- BaSrIr4Ge4 (barium strontium iridium germanide) [Cmmm]: HISS volume 19.7 Å³/atom
- intermetallic NbVRu [I4mm]: PET-MAD-S 1.6 (machine-learned potential) elastic constant C44 88.05 GPa, Poisson's ratio (Hill average) 0.305, longitudinal speed of sound in a polycrystal 5.834 km/s, transverse speed of sound in a polycrystal 3.089 km/s, elastic Debye temperature 417.3 K
- MgMo2O4 (magnesium molybdenum oxide) [Fd-3m], under 3 GPa: GGA-PBEsol lowest optical phonon at the zone centre (negative if imaginary) -488.4 cm⁻¹
- Hf2ZrRh [P4/mmm], +1.6% uniaxial strain along [110]: r2SCAN+SOC density of states within about 0.2 eV of the Fermi level 0.885 states/eV per atom, mean Fermi velocity 3.430 10⁵ m/s, energy relative to the unstrained cell 2.123 meV/atom, uniaxial stress, positive in tension 2.079 GPa
- Cs2K3ClI4 [Immm]: MACE-MPA-0 (machine-learned potential) (remark: doubtful: the cell and its end members may not have kept one structure) energy of mixing from Cs5ClI4 and K5ClI4 in the Immm structure 10.21 meV/atom
- intermetallic ZrTiMn4 [F-43m]: r²SCAN (remark: doubtful) volume 14.0 Å³/atom
- AgAuCuSbTe4 [P222], on the lattice of AgAuCuVTe4: TASK density of states within about 0.2 eV of the Fermi level 0.770 states/eV per atom
- Ti5MoAu2 [P-4m2]: DFT-LDA formation energy -0.39 eV/atom